Mo_6 on fully CH$_3$-terminated Si(111) (one CH$_3$ on each top Si atom) (best structure from the search, no reaction with the substrate) was studied in HSE06+D3(BJ)//r²SCAN+rVV10 (remark: the same calculation in r2SCAN+rVV10 missed its lab check; an atom lies within the surface; includes the cost of raising sunken adatoms to the surface; rests on an intact structure that is metastable against reacting with the surface), where its cluster binding energy per atom vs. separated adatoms on the surface (positive = bound) equals 0.62 eV.